Simulation summary

| Compound | Symmetry | Case | Method | Remark | Result |
|---|---|---|---|---|---|
| monoclinic HfO2 | P21/c | Fe on Hf's site, charge 0, spin 2, about C1 symmetry, nucleus: O with 1 Fe at 2.03 Å and 3 Hf at 2.18 to 2.30 Å, 2.03 Å from the atom with the most spin | r2SCAN on HSE06 geometries | the ground state is unsure | ¹⁷O quadrupole coupling constant -3.98 MHz; Voronoi atomic spin population ρ -0.004 electrons |
| O vacancy with added F near the interface of SiO2 on Si0.75Ge0.25(001) strained to Si | - | depth in a-SiO2 = 1.8 Å, relative to interface 1 | DFT-HSE06 | one site in one model; its depth differs with its charge; not checked against measurements | binding energy with respect to free atomic fluorine (positive if favorable) for a Fermi level at the Si0.75Ge0.25 valence band edge 4.85 eV; fluorine binding energy referenced to the isolated atom (Fermi energy at the center of the Si0.75Ge0.25 bandgap, positive if favorable) 4.39 eV |
| hydroxylated m-ZrO2(-111) slab carrying 4.5 bridging OH per nm² | - | reaction MoCl5 → MoCl4* + Cl* at a full inhibitor layer of acetic acid (bound by AcOH + OH* → C2H3O2* + H2O; 4.5 per nm²), in-plane cell area 1.33 nm², pressure of the gas 10 Pa | transition-state theory on optB88-vdW//r2SCAN+rVV10 | not checked against measurements; a higher saddle may lie on the way; an unconfirmed saddle; other bonds change too; with estimated vibrations | activation energy of the reaction from the adsorbed state, from the local Arrhenius slope at 400 °C 1.00 eV; log k (base 10, k in s⁻¹) for the surface reaction from the adsorbed state at 400 °C 3.2; log10 of the site-normalized forward reaction rate in s⁻¹ at 400 °C, treating the reaction as irreversible -3.9 |
| process NbS(g) + e⁻ → Nb(g) + S⁺(g) + 2e⁻ | - | - | PBE0-D3(BJ)//ωB97X-D3(BJ) | not checked against measurements | thermodynamic energy threshold E_thr at 0 K 15.67 eV |
| ZrO2:Ca (Pca2₁, 9.38% cation-site substitution, 4.69% of O sites vacant for charge balance) | - | zero stress, single Zr29Ca3O61 SQS, single domain, axis 1 ∥ long axis, axis 3 ∥ P (fluorite reference) | DFT-HSE06 | not checked against measurements; the polar phase is strongly distorted; functionals disagree widely | effective piezoelectric coefficient d33,f of a clamped film along c 13.57 pm/V |
| amorphous InGaZnO_x (In/Ga/Zn molar ratio 1/1/4) | - | O atom (bonded to 1 In and 3 Zn; 3.78 Å from the defect) at interstitial H (charge -1; as a hydroxyl; nearest metals Zn at 2.3 Å, In at 2.6 Å, Ga at 2.7 Å, In at 2.8 Å and Ga at 2.8 Å) | DFT-r2SCAN | such values missed their lab check; a learned potential made the glass; it may ionize in a larger cell; metals trap two of the electrons, and in HSE06 such forms are almost never as stable as charge +1 | oxygen-17 quadrupolar coupling C_Q 3.08 MHz; asymmetry parameter of the nuclear quadrupole interaction 0.34 |
| anti-aligned HfSe2-on-ZrSe2 bilayer under in-plane interlayer translation from the AbC AcB to the AbC BaC registry | - | sites labeled bottom to top, uppercase for anions and lowercase for cations, strained to the same lattice parameter | r2SCAN+rVV10 | not checked against measurements | lattice constant 3.769 Å; biaxial strain in the ZrSe2 layer -0.59 %; biaxial strain in the HfSe2 layer 0.55 %; change in the electrostatic potential discontinuity, top-side minus bottom-side vacuum -125.6 mV; switchable 2D polarisation (half the magnitude of the change in vertical dipole per unit area) 0.556 pC/m; interlayer binding energy (in AbC AcB stacking) 16.61 meV/Å² |
| IGZO | No. 10 | zinc–silicon defect pair (Zn(Ga)–Si(Ga)), Ga and Zn ordered in rows, charge +1, spin 1/2, about C1 symmetry, nucleus: In with 6 O at 2.16 to 2.23 Å, 4.63 Å from the atom with the most spin | r2SCAN on HSE06 geometries | the isotropic part lacks core polarization | isotropic part of the ¹¹⁵In hyperfine interaction -28.7 MHz; b(¹¹⁵In) (A∥ = a + 2b) 0.53 MHz |
| the reaction SiI2* → SiI* + I* on CoSi(100) | - | - | non-spin-polarized r2SCAN+rVV10//rev-vdW-DF2 in VASP | the same calculation in rev-vdW-DF2 missed its lab check; these minima needn't be the lowest | ΔE‡_fwd relative to the local minimum adjoining the TS on the reactant side 0.254 eV; barrier of the reverse reaction from the nearest minimum on the product side of the transition state 0.081 eV |
| gas-phase ion-pair formation e⁻ + Zr(tBu)Cl3 → Zr(tBu)Cl2⁺ + Cl⁻ + e⁻ | - | - | PBE0-D3(BJ)//ωB97X-D3(BJ) | not checked against measurements | thermodynamic energy threshold E_thr at 0 K 8.03 eV |
| amorphous-phase AlN | - | one H2 molecule, site of lowest insertion energy in one supercell, nearest atom of the unperturbed glass 2.04 Å from its center, tightest contact H–N 2.19 Å | r2SCAN+rVV10 | not checked against measurements; a learned potential made the glass; bonds of the glass change; for the intact gas, which may also react with the glass | E_sol (vs. free gas, < 0 if bound) 0.30 eV; change in zero-point energy on dissolution 0.15 eV |
| β-Ga2O3 | C2/m | Ni on Ga's site, on the Ga site with 6 O neighbours at a mean 2.00 Å, net spin 0 μB at charge +1 and 1 μB at charge 0 | DFT-HSE06 | such values missed their lab check | luminescence band width at 0 K for capture of an electron by the defect with charge +1 0.53 eV |
| bare Mo(110) slab | - | reaction MoO2(acac)2 → MoO2(acac)2* (between the inhibitors; MoO2(acac)2 = bis(acetylacetonato)dioxomolybdenum) at a full inhibitor layer of bis(dimethylamino)dimethylsilane (bound by SiMe2(NMe2)2 → SiC6H17N2* + ½ H2; 2.0 per nm²), A = 1.54 nm² per cell | rev-vdW-DF2//r2SCAN+rVV10 | not checked against measurements; the inhibitors move aside, over an unknown barrier; the top may be a constrained point on the way into the layer | ΔE_TS (vs. separated reactants) 0.34 eV |
| amorphous-phase Al2O3 | - | reaction Al-O + NH3 → Al-NH2 + H-O of one molecule with one Al-O bond, one representative scissile bond (1.91 Å), attacked Al centre bound to 5 O, leaving-group O bound to 4 Al at 91°, 92° and 156° to the scissile bond | r2SCAN+rVV10 | a learned potential made the glass; other bonds change too; rough, as the saddle's unstable mode wasn't resolved; the attacked bond doesn't fully break | zero-point energy correction to the transition-state energy relative to the free gas and the empty glass 0.11 eV |
| otherwise hydrogen-covered silicon (001)-(2×1) surface with SB steps in the rebonded configuration | - | reaction P(SiH3)3(g) → P(SiH3)2* + SiH3* (dissociative adsorption) at two neighbouring rebonded atoms at a step's foot (bare Si and bare Si), A = 4.73 nm² per surface cell | transition-state theory on rev-vdW-DF2//r2SCAN+rVV10 | r2SCAN+rVV10 missed its lab check on barriers | common logarithm of the rate constant in s⁻¹ for the adsorbed reactant to cross the barrier at 400 °C 11.8; common logarithm of the rate constant in s⁻¹ for the adsorbed reactant to cross the barrier at 600 °C 11.9; common logarithm of the rate constant in s⁻¹ for the adsorbed reactant to cross the barrier at 800 °C 12.0; common logarithm of the rate constant in s⁻¹ for the adsorbed reactant to cross the barrier at 1000 °C 12.1 |
| sixth transition state in the aqueous cleavage of the Si-N bond of Si(NH2)3-N(SiH3)2 (a cluster model of silicon nitride) by H3PO4 | - | 3 further explicit waters, etchant at 1 mol/L, associative path; at this point: Si-N breaks | B3LYP-D4/C-PCM | - | length of the Si–N bond to the leaving group 2.592 Å; unsigned wavenumber of the imaginary mode 120 cm-1 |